First-principles data

| compound | symmetry | system | theory | remark | max. displacement of host atoms [angstrom] |
|---|---|---|---|---|---|
| tetragonal Hf2ZrGeO8 | I-42m | neutral Hf interstitial (Hf(i)), 24-atom cell | r²SCAN | - | 0.651 |
| orthorhombic Li3RhH4 | Cmcm | neutral Li interstitial (Li(i)), 48-atom cell | r²SCAN | doubtful: the result may have an error that comes from the set-up or the analysis | 2.592 |
| hexagonal Sr3Ca2Al5Sn | P-6m2 | neutral H interstitial (H(i)), 33-atom cell | r²SCAN | - | 0.547 |
| rhombohedral SnGe5Si8 | R3m | neutral Ge vacancy (VGe) (site 3 of 5), 42-atom cell | r²SCAN | - | 2.376 |